Calculated properties

Calculations on CaHI (P4/nmm) with HSE06+D3 yield a calculated bandgap energy of 3.91 eV.
Calculations on VK2F7 (No. 67) with r²SCAN+rVV10 yield a calculated bandgap energy of 1.96 eV.